Compound, Space group, Functional, Average volume per atom [A^3/atom]
cesium strontium iodide CsSrI3, Pnma, r2SCAN meta-GGA, 46.1